Compound, Space group, Case, Theory, Remark, Result
AgMoO3, "Pm-3m, #221", -, WC, -, DOS within ~0.2 eV of EF 0.234 states/eV per atom
Ag2CuIn, P3m1, +6.75% shear strain between [11-20] and [0001], r²SCAN, -, DOS within ~0.2 eV of EF 0.264 states/eV per atom; ⟨vF⟩ 10.57 10⁵ m/s; strain energy 7.167 meV/atom; τ 1.697 GPa
V3InN4, Pm-3m, -, PBE, not the ground state, DOS within ~0.2 eV of EF 0.767 states/eV per atom; spin polarization P close to the Fermi level 64.51 %; polycrystalline shear modulus in the Voigt-Reuss-Hill approximation 113.4 GPa; Hill-averaged Young's modulus 290.9 GPa; elastic stiffness coefficient c12 143.8 GPa; elastic stiffness coefficient c44 110.1 GPa
PtAgCu2, "P2/m, #10", +2% (001) biaxial strain, PBEsol, -, DOS within ~0.2 eV of EF 0.330 states/eV per atom; ⟨vF⟩ 7.586 10⁵ m/s; strain energy 9.756 meV/atom; half-trace of the in-plane stress tensor (compression negative) 5.429 GPa
RuNbO4, Cmmm, +1.2% uniaxial strain along [010], PBE, -, DOS within ~0.2 eV of EF 0.710 states/eV per atom
Zr4PtZn, "C2/m, #12", +1% (001) biaxial strain, PBEsol, -, DOS within ~0.2 eV of EF 0.723 states/eV per atom; strain energy 2.520 meV/atom; half-trace of the in-plane stress tensor (compression negative) 2.020 GPa
Zr2Ta3C5, "R-3m, #166", -, PBEsol, -, DOS within ~0.2 eV of EF 0.275 states/eV per atom
Ti4Hf2CN, "P-3m1, #164", -, LDA, -, DOS within ~0.2 eV of EF 0.785 states/eV per atom
AlMo, "Cmmm, #65", -, PBEsol, -, DOS within ~0.2 eV of EF 0.583 states/eV per atom
HfPtSSe3, "P3m1, #156", shear strain of +3% between the [11-20] and [0001] directions, LDA, -, DOS within ~0.2 eV of EF 0.139 states/eV per atom
Ge5C3, Cm, "+3% biaxial strain in the (001) plane, other dimensions held", LDA, -, DOS within ~0.2 eV of EF 0.121 states/eV per atom
Ti2HfCN2, "P3m1, #156", "+2% biaxial strain in (0001), no Poisson relaxation", vdW-DF2, -, DOS within ~0.2 eV of EF 0.417 states/eV per atom; strain energy 14.55 meV/atom; half-trace of the in-plane stress tensor (compression negative) 9.873 GPa
NbSiC2, "R3m, #160", -, SCAN, -, DOS within ~0.2 eV of EF 0.442 states/eV per atom; ⟨vF⟩ 3.398 10⁵ m/s
cubic barium metaplumbate, "Pm-3m, #221", -, r²SCAN, -, DOS within ~0.2 eV of EF 0.232 states/eV per atom
CoAuSn8, "C222, #21", -, PBE, -, DOS within ~0.2 eV of EF 0.431 states/eV per atom; polycrystalline shear modulus in the Voigt-Reuss-Hill approximation 26.18 GPa; Hill-averaged Young's modulus 67.61 GPa; polycrystalline Poisson's ratio ν (Hill average) 0.291; longitudinal sound velocity vl (polycrystalline) 3.329 km/s; transverse sound velocity vt of the polycrystalline aggregate 1.808 km/s
elpasolite Rb2KVF6, -, -, PBE, -, DOS within ~0.2 eV of EF 0.757 states/eV per atom; spin polarization P close to the Fermi level 100 %; largest atomic spin magnetic moment 2.048 μB
ZrTi2N3, I4/mmm, -, PBEsol, -, DOS within ~0.2 eV of EF 0.381 states/eV per atom; polycrystalline shear modulus in the Voigt-Reuss-Hill approximation 175.1 GPa; Hill-averaged Young's modulus 433.6 GPa; elastic stiffness coefficient c11 512.8 GPa; elastic stiffness coefficient c12 211.6 GPa; elastic stiffness coefficient c13 116.5 GPa
L12 PtPd3, Pm-3m, on the lattice of MnPd3, PBE, -, DOS within ~0.2 eV of EF 1.950 states/eV per atom; ⟨vF⟩ 2.694 10⁵ m/s
NiAl2, I4/mmm, +4.5% shear strain between [001] and [100], PBEsol, -, DOS within ~0.2 eV of EF 0.269 states/eV per atom; ⟨vF⟩ 7.773 10⁵ m/s; strain energy 9.421 meV/atom; τ 5.147 GPa
Hf2ZrTiN4, Cm, "+3% biaxial strain in the (001) plane, other dimensions held", PBE, -, DOS within ~0.2 eV of EF 0.389 states/eV per atom
B20 NiSi, P213, -1.6% biaxial strain in the (001) plane, PBE, -, DOS within ~0.2 eV of EF 0.338 states/eV per atom; strain energy 3.410 meV/atom; half-trace of the in-plane stress tensor (compression negative) -2.457 GPa
MoTa2, "P-3m1, #164", in the unit cell of NbTa2, PBEsol, -, DOS within ~0.2 eV of EF 1.005 states/eV per atom
silicon carbide, "Cm, #8", +1.6% strain applied along the [010] axis, PBEsol, -, DOS within ~0.2 eV of EF 0.205 states/eV per atom; strain energy 1.763 meV/atom; uniaxial stress σ (positive in tension) 3.766 GPa
PtNi3Si4, "Pm, #6", -, SCAN, -, DOS within ~0.2 eV of EF 0.282 states/eV per atom